First-principles data

When caesium nitrite (CsNO2) (C2) is calculated with LDA, the hole mass (harmonic mean over directions) is 3.060 m_e.
When ordered Cs0.5K0.5AgO2 (C2) is calculated with HISS+SOC (remark: doubtful), the hole mass (harmonic mean over directions) is 2.442 m_e.
We ran r²SCAN+D3(BJ)-ATM on Al3HfIr3Mg3Zr2 (Imm2) (remark: doubtful) and found that its hole mass (harmonic mean over directions) is 0.608 m_e.
When Sn2Ge4Se2Te3S (Cm) is calculated with r²SCAN, the hole mass (harmonic mean over directions) is 0.168 m_e and the highest zone-centre vibration of the computed cell is 232.7 cm⁻¹.
We ran r²SCAN on F4La3O4Y (I4mm) and found that its hole mass (harmonic mean over directions) is 2.552 m_e, its highest zone-centre vibration of the computed cell is 558.5 cm⁻¹ and its energy of mixing from YOF and LaOF in the P4/nmm structure is 17.15 meV/atom.
We ran GGA-PBEsol on ordered K0.5Rb1.5TlI3 (C2) (remark: doubtful) and found that its hole mass (harmonic mean over directions) is 0.937 m_e.
When GeO6PbTe (P312) is calculated with MGGAC, the hole mass (harmonic mean over directions) is 0.650 m_e.
When ordered AuGaSe1.5Te0.5 (C2) is calculated with r²SCAN, the hole mass (harmonic mean over directions) is 0.151 m_e.
We ran PBEsol+U on CuMn2InTe4 (I-42m) and found that its hole mass (harmonic mean over directions) is 0.333 m_e and its largest spin moment on one atom is 4.505 μB.
When CdMg4O6Zn (C2/m) is calculated with OFR2, the hole mass (harmonic mean over directions) is 1.437 m_e and the energy of mixing from Mg2CdO3 and Mg2ZnO3 in the Immm structure is 7.600 meV/atom.
When chalcopyrite zinc silicon nitride is calculated with r²SCAN, the hole mass (harmonic mean over directions) is 1.182 m_e.
We ran r²SCAN on HfS4Sr2 (I4/mmm) and found that its hole mass (harmonic mean over directions) is 0.801 m_e and its median energy of the optical transitions is 5.301 eV.
We ran HSE on Fr3CsBr4Cl4 (Amm2) (remark: doubtful) and found that its hole mass (harmonic mean over directions) is 1.887 m_e.
When ordered InPSTe1.5Se1.5 (P1) is calculated with GGA-PBEsol, the hole mass (harmonic mean over directions) is 0.703 m_e, the shear modulus (Hill average) is 9.13 GPa, the Young's modulus (Hill average) is 23.64 GPa, the highest zone-centre vibration of the computed cell is 514.7 cm⁻¹, the energy of mixing from InPSSe3 and InPSTe3 in the P1 structure is 9.685 meV/atom and the Poisson's ratio (Hill average) is 0.295.
When BrF2IO2Pb4 (Cmm2) is calculated with r²SCAN, the hole mass (harmonic mean over directions) is 1.371 m_e, the highest zone-centre vibration of the computed cell is 432.4 cm⁻¹ and the energy of mixing from Pb2OFI and Pb2OFBr in the Cmme structure is 4.258 meV/atom.
When Cu2CdSiSTe2Se (Cm) is calculated with r²SCAN (remark: doubtful), the hole mass (harmonic mean over directions) is 0.331 m_e.